DFT results

formula  space group  system  theory  lattice constant a [Å]  lattice constant b [Å]  lattice constant c [Å]  density [g/cm³]  mean distance to the nearest neighbour [Å]  shortest distance from Sn to its first shell of neighbours [Å]
Sn2GeSi  Pmm2  +0.5% biaxial strain in the (001) plane  DFT-LDA  4.213  4.266  6.001  5.206  2.533  2.580